the reaction SiHOC(CH3)(CHC(CH3)(O))* → acac* + SiH* on Ir(100), acac: acetylacetonate | harmonic transition-state theory on RPBE//rev-vdW-DF2 | decadic logarithm of the forward rate coefficient in s⁻¹ at 200 °C: 10.3 | decadic logarithm of the forward rate coefficient in s⁻¹ at 300 °C: 10.8 | decadic logarithm of the forward rate coefficient in s⁻¹ at 400 °C: 11.1 | log10 of the reverse rate constant in s⁻¹ at 300 °C, per site at unit coverages: 5.1
CH3CH2I* → CH2CH2I* + H* on Ru(0001) at a MeCp precoverage of 1.9 nm⁻², 1.59 nm² cell | harmonic transition-state theory on RPBE//rev-vdW-DF2 (remark: the saddle is mainly another motion than the bond's breaking; further bonds break past the saddle) | decadic logarithm of the forward rate coefficient in s⁻¹ at 200 °C: 8.8 | decadic logarithm of the forward rate coefficient in s⁻¹ at 300 °C: 9.4 | decadic logarithm of the forward rate coefficient in s⁻¹ at 400 °C: 9.8
reaction Rh(cyclo[CH2CH2CHCHCH2CHCHCH])(acac)* → Rh(acac)* + cyclo[CH2CH2CHCHCH2CHCHCH]* on Rh(100), acac: acetylacetonate | harmonic transition-state theory on rev-vdW-DF2 (remark: this method missed its lab check on barriers; only an estimate, as no saddle converged) | decadic logarithm of the forward rate coefficient in s⁻¹ at 200 °C: 1.2 | decadic logarithm of the forward rate coefficient in s⁻¹ at 300 °C: 3.4 | decadic logarithm of the forward rate coefficient in s⁻¹ at 400 °C: 5.0 | log10 of the reverse rate constant in s⁻¹ at 300 °C, per site at unit coverages: 0.1
Cp2MoH2(ads) → CpMoH2(ads) + Cp(ads) on Mo(110) with 4.6 H/nm² preadsorbed, 1.75 nm² cell | harmonic transition-state theory on r2SCAN+rVV10//rev-vdW-DF2 (remark: the same calculation in rev-vdW-DF2 missed its lab check on clean surfaces' barriers; an adsorbate's ring lies on the surface, and has nearly left its metal; may be too fast, as any rise to the separated fragments isn't counted) | decadic logarithm of the forward rate coefficient in s⁻¹ at 200 °C: 9.4 | decadic logarithm of the forward rate coefficient in s⁻¹ at 300 °C: 10.0 | decadic logarithm of the forward rate coefficient in s⁻¹ at 400 °C: 10.5